Calculated properties

crystal & case & functional & remark & ¹⁷O quadrupole coupling C_Q (eQV_zz/h) [MHz] & asymmetry parameter of the nuclear quadrupole interaction \\
\hline
low-density amorphous structure of InGaZnO4 at 5.53 grams per cubic centimetre & O atom (bonded to 1 In and 2 Ga; 3.06 Å from the defect) at an O vacancy holding one H (charge +1; as H on metal; the missing O was bonded to 2 In and 1 Zn; nearest metals In at 1.9 Å, In at 2.0 Å, In at 3.2 Å, Zn at 3.4 Å and In at 3.4 Å) & r²SCAN & such values missed their lab check; a learned potential made the glass; includes a lasting rearrangement of the glass & 6.09 & 0.43 \\